Formula  Symmetry  System  Method  Result  observed
GaAlNP  P-6m2  -  PET-OMAD-S (machine-learned potential)  volume per atom 15.3 A^3/atom  -
tetragonal GeYSbS4  I-4m2, No. 119  -  PET-MAD-S 1.6 (machine-learned potential)  volume per atom 23.4 A^3/atom  -
VFeCl6  -  sheet  r²SCAN+rVV10  work function 6.43 eV  -
cubic ZnF2  Fm-3m, No. 225  -  DFT-PBE  E_f -2.16 eV atom⁻¹  ZnF2 (P42/mnm): formation enthalpy = -764.4 kJ/mol (298 K, fluorine bomb calorimetry)